Computed values

O vacancy plus added NH near the interface between amorphous La2O3 and the amorphous SiO2 beneath it, within non-crystalline La2O3, 1.8 Å from interface no. 1 / HSE06 (remark: one site in one model; the defect moves or rebonds away from this site; a lower structure may be missing; not checked against measurements) / binding energy (positive if bound) relative to a free NH radical (Fermi level at mid-gap of amorphous La2O3) 2.50 eV